When the bimolecular oxidative-addition reaction between PtCl2(CO)(g) and Si2H6(g) producing Pt(SiH3)2Cl2(CO)(g) is calculated with ωB97M-V//ωB97X-D3(BJ) (remark: this method missed its lab check on transition metals' reaction enthalpies; a species has a lower, rearranged form), the 298 K reaction enthalpy is -175.2 kJ mol⁻¹, the Gibbs free energy change for the reaction at 100 °C and 1 bar is -111.0 kJ mol⁻¹, the Gibbs free energy change for the reaction at 200 °C and 1 bar is -93.5 kJ mol⁻¹, the Gibbs free energy change for the reaction at 300 °C and 1 bar is -76.1 kJ mol⁻¹ and the Gibbs free energy change for the reaction at 400 °C and 1 bar is -58.8 kJ mol⁻¹.
We ran HSE06-D3(BJ)//r²SCAN+rVV10 on the reaction O-H* + Hf(OiPr)4 → O-Hf(OiPr)3* + iPrOH (Hf(OiPr)4 = tetraisopropoxohafnium) at a full inhibitor layer of acetic acid (bound by AcOH + OH* → C2H3O2* + H2O; 3.4 per nm²), less one molecule per cell, on amorphous SiO2 with 4.1 OH per nm² (1.45 nm² cell) (remark: not checked against measurements; one patch of a glass that a learned potential made; the separated products may be too high; the slab has a lower form) and found that its reaction energy to the fully separated products, referenced to the separated reactants is -0.99 eV.
When the reaction SiH2* → SiH* + H* (decomposition of an adsorbed fragment; the group's H moves to a surface Si atom that is bonded to its site) bridging neighbouring atoms of two dimers in one row (Si and Si) on otherwise clean Si(001)-2×1 with one P atom replacing the atom at the nearest equivalent top site not bonded to the site (surface cell area 2.36 nm²) is calculated with HSE06-D3(BJ)//r²SCAN+rVV10 (remark: not checked against measurements), the reaction energy to the product, at the best site found is -0.34 eV.
When an O vacancy with added 2 H near the interface of amorphous Al2O3 on amorphous InGaZnO4 (5.1 Å into the amorphous Al2O3 from interface 1) is calculated with DFT-r2SCAN (remark: one site in one model; shallow levels aren't counted; the passivant doesn't stay bonded at the defect), the q(EF = E_VBM), a-InGaZnO4 is 4 e and the stable defect charge for the Fermi level at the bottom of the conduction band of amorphous InGaZnO4 is 2 e.
When a W interstitial defect (W(i)) in 4H-SiC is calculated with DFT-HSE06 (remark: a lower state may be missing; this method missed its lab check on levels), the PL FWHM (300 K, hole capture, initial charge 0) is 0.45 eV.
We ran PBE0-D3(BJ)//ωB97X-D3(BJ) on the gas-phase ion-pair formation e⁻ + GeH2(NH2) → GeH2⁺ (as loosely held pieces) + NH2⁻ + e⁻ (remark: not checked against measurements) and found that its 0 K thermochemical limit for the reaction is 10.86 eV.
When a N vacancy (VN) in cubic BN (charge +2, spin 1/2, about Td symmetry, nucleus: B with 4 N at 1.54 to 1.61 Å, 2.39 Å from the atom with the most spin, mean of 12 alike) is calculated with r²SCAN on HSE06 geometries, the CQ(¹¹B) is 0.78 MHz and the local spin population from Voronoi analysis is 0.005 electrons.
We ran transition-state theory on rev-vdW-DF2//r²SCAN+rVV10 on the reaction [C6H5S]* + Ru(EtCp)2 → EtCp* + [C6H5S]Ru(EtCp) (Ru(EtCp)2 = bis(ethylcyclopentadienyl)ruthenium) at a full inhibitor layer of benzenethiol (bound by PhSH → C6H5S* + ½ H2; 2.8 per nm²), less one molecule per cell, on TiN (100), bare (cell footprint 1.78 nm², gas pressure set to 10 Pa) (remark: not checked against measurements; a lower path may exist; from a constrained structure, not a true saddle; its electronic state is in doubt; with estimated vibrations) and found that its activation energy for reaction out of the adsorbed state from the Arrhenius equation at 250 °C is 2.88 eV and its base-10 logarithm of the unimolecular rate constant from the adsorbed state in s⁻¹ at 250 °C is -14.2.
When a free-standing ZrO2 slab (parent phase: antipolar orthorhombic Pbca, orientation: (011), cation layers: 8) (indices based on a 10.1 × 5.3 × 5.1 Å unit cell, bare surfaces) is calculated with r²SCAN+rVV10 (remark: not checked against measurements), the average metal–oxygen bond distance for surface O bonded to 2 cations is 2.01 Å, the average q_Bader of surface O bound to 2 cations is -1.27 e, the average metal–oxygen bond distance for surface O bonded to 3 cations is 2.15 Å and the average q_Bader of surface O bound to 3 cations is -1.33 e.
We ran DD-PBE0 + transition-state theory with r²SCAN prefactors on an O vacancy holding one H in amorphous In-Ga-Zn oxide (In:Ga:Zn = 3:1:1) (mean over sites) (remark: a learned potential made the glass; not checked against measurements; in r2SCAN it would probably ionise first at some sites) and found that its lg(k/s⁻¹) for the lowest-barrier H jump from metal to metal at 100 °C in charge state +1 is -5.5, its lg(k/s⁻¹) for the lowest-barrier H jump from metal to metal at 250 °C in charge state +1 is -0.2 and its lg(k/s⁻¹) for the lowest-barrier H jump from metal to metal at 400 °C in charge state +1 is 2.8.
We ran LAK on r²SCAN geometries on ZnO (P63mc) with Al on 6.25% of the Zn sites (2.6×10²¹ cm⁻³) (periodic array of neutral dopants, at the undoped r2SCAN lattice, no spin-orbit coupling) (remark: not checked against measurements) and found that its folding-corrected band slope dE/dk at the Fermi surface relative to the undoped band's is 0.99, its spectral weight of the unfolded band at the Fermi surface is 96 %, its contribution of aluminum orbitals to the band on the Fermi surface (FS) is 1.7 % and its Fermi-surface band character from the original atom on the dopant site, before substitution is 2.7 %.
When a short-circuited WN(0001)/ZrO2(001)/WN(0001) capacitor with a polar Pca2_1 film and N-terminated electrodes (8 cation layers thick, NiAs-type WN strained to match the film, single domain with abrupt interfaces, polarization relative to cubic fluorite, layers numbered along the polarization direction) is calculated with r²SCAN+rVV10 (remark: not checked against measurements; the electrode is strained by up to 6.8%; an electrode reconstructed), the mean Bader charge per cation in cation plane 7 is 2.68 e and the mean Bader charge per cation in cation plane 8 is 2.60 e.